DFT results

r2SCAN gives MnCo₂S₄ in Fd-3m an electron effective mass m* of 1.00 m0.